r²SCAN on r²SCAN+rVV10 geometries gives a surface O atom (bonded to 4 La; 0.7 Å below the adsorbate-free surface's top heavy atom) beside intact adsorbed acetylacetone (enol) on clean h-La₂O₃(0001) surface (adsorption density 0.83 nm⁻²) (remark: at best metastable, as a reacted form is lower; a little less sure, as it converged slowly) a Bader charge on O in the core-hole state, including the charge of the hole of -0.84 e.
r²SCAN on r²SCAN+rVV10 geometries gives an O atom (in C4H13N2O3Si; bonded to 2 O) of the adsorbed product of the step O-SiH(NMe2)2* + O3 → O-Si(NMe2)2(OOOH)* (earlier: SiH(NMe2)3 binds at O-H and loses NMe2 as HNMe2) on α-cristobalite SiO2(101) with 4.9 single silanols per nm² (coverage 0.61 per nm²) (remark: the product may have lower forms) an atoms-in-molecules (AIM) charge on O in the ground state of -0.04 e.